According to RPBE, wulfenite (lead molybdate) [I4_1/a, no. 88] (remark: the highest of several in any direction) has an ωLO(Γ) of 852 cm-1.